HSE12 gives BaCu$_{2}$O$_{2}$ (I4$_{1}$/amd) a calculated direct gap E$_{g}$,dir of 3.079 eV.
r²SCAN gives D022 VPd$_{3}$ a net spin moment of 0.31 μB/atom.
LDA gives Bi$_{3}$AlO (Pm-3m) a V/N of 23.7 Å³/atom.
HSE06+BSE gives Sr2HfO4 (I4/mmm) (at 15 GPa) a refractive index at 589 nm including excitonic effects of 2.087.
GGA-PBEsol gives Zn$_{2}$HfGeO$_{6}$ (R3) a heat of formation of -2.17 eV per atom.
GGA-PBEsol gives RuCoPtPd (Pmmm) (remark: doubtful) a spin-orbit-induced magnetic anisotropy energy (positive for an easy axis) of -0.162 meV/atom and a magneto-crystalline anisotropy energy (MAE) per volume (positive values favour an easy axis) of -1.931 MJ/m³.
r²SCAN predicts that Ta$_{3}$Nb$_{4}$Rh$_{6}$ (R-3m) has a crystallographic density D$_{x}$ of 12.15 g/cm³, a mean NN distance of 2.621 Å, a lattice parameter along the a axis of 5.236 Å, a c of 26.46 Å and an average distance from the Rh site to its 12 nearest neighbors of 2.782 Å.
r²SCAN predicts that HfSiC$_{2}$ (P3m1) has a hole effective mass m$_{h}$* harmonically averaged over directions of 0.750 m0.
r²SCAN gives Ag$_{12}$Sn$_{2}$BiP (I4/mmm) a density of electronic states g(E) within roughly 0.4 eV on either side of the Fermi level of 0.281 states/eV per atom.
SevenNet-l3i5 (machine-learned potential) gives CoPd$_{2}$NiSi$_{4}$ (Pm) a heat of formation of -0.50 eV per atom.
PET-OMat-S (machine-learned potential) predicts that TiRu$_{6}$Al (Pmm2) has a heat of formation of -0.16 eV per atom.
MACE-MPA-0 (machine-learned potential) gives MnCo$_{3}$ (P4/mmm) a V/N of 11.6 Å³/atom.
r²SCAN gives Nb$_{3}$Ag$_{2}$ (P6$_{3}$/mmc) a heat of formation of 0.80 eV per atom.
mBEEF gives In4AlP4Sb (R3m) (-0.5% uniaxial strain along [0001]) a V/N of 26.2 Å³/atom.
r²SCAN predicts that NbTaGe (I4/mmm) has a crystallographic density D$_{x}$ of 11.08 g/cm³, a mean NN distance of 2.668 Å, a lattice parameter along the a axis of 3.819 Å, a c of 14.24 Å and an average distance from the Nb site to its 5 nearest neighbors of 2.722 Å.
PET-MAD-S 1.6 (machine-learned potential) gives VPt3Zn2 (P4/mmm) a V/N of 14.2 Å³/atom.